Simulation summary

Calculations on a Ni-on-Zn substitution (next to 4 Ir and 4 Zn) in TaIrZn₂ (space group F4̄3m) (1 out of 16) with DFT-HSE06 (remark: doubtful: it includes the strain energy of another functional's geometry) yield a substitution energy E_sub of 1.26 eV.
With DFT-r2SCAN, we obtain for a Zn-on-Co substitution (site 1 of 4) in Sc₃Co₈Sn (space group P3m1) (1 out of 24) a substitution energy E_sub of -0.07 eV.
With vdW-DF2, we obtain for a S-on-P substitution (6-fold site) in TiCo₆P₄ (space group P6̄m2) (1 out of 12) (remark: doubtful: it includes the strain energy of another functional's geometry) a substitution energy E_sub of 0.59 eV.
With DFT-PBEsol, we obtain for Al substituting for Sc in Y3ScO6 (space group Cmc21) (1 in 4) (remark: doubtful: two programs disagree under PBEsol) a substitution energy E_sub of 1.31 eV.
Calculations on a Mg-on-Ag substitution in Au₅Ag (space group Cmmm) (1 out of 6) with DFT-r2SCAN (remark: doubtful) yield a substitution energy E_sub of -1.38 eV.
With SCAN+rVV10, we obtain for a W-on-Mn substitution in full-Heusler MnCo₂Si (1 out of 8) (remark: doubtful: it includes the strain energy of another functional's geometry) a substitution energy E_sub of 1.27 eV.
With DFT-PBEsol, we obtain for a Re-on-Pt substitution in Cu3Au-type TiPt₃ (1 out of 24) (remark: doubtful) a substitution energy E_sub of 0.76 eV.
Calculations on Bi substituting for Y in M-YTaO4 (space group C2/c) (1 in 8) with DFT-HSE06 yield a substitution energy E_sub of 7.24 eV.
With optB88-vdW, we obtain for a Mo-on-vanadium substitution (15-fold site) in V₆Cr₇ (space group R3̄m) (1 out of 24) (remark: doubtful: it includes the strain energy of another functional's geometry) a substitution energy E_sub of -0.08 eV.
Calculations on a Cl-on-Se substitution in Sb₂S₂Se (space group R3m) (1 out of 7) with MACE-MPA-0 (machine-learned potential) (remark: doubtful: it includes the strain energy of another functional's geometry) yield a substitution energy E_sub of -0.80 eV.
Calculations on a F-on-O substitution in La₅B₂N₄O₂ (space group P1̄) (1 out of 4) with DFT-r2SCAN yield a substitution energy E_sub of 0.57 eV.
With r²SCAN+rVV10, we obtain for a Nb-on-Mn substitution in MnSn₂ (space group I4/mcm) (1 out of 8) (remark: doubtful) a substitution energy E_sub of -0.23 eV.